* SnH3BCl5NSi in P21/m: r2SCAN+D3(BJ) mean distance between the tin site and the 3 closest atoms 1.690 Å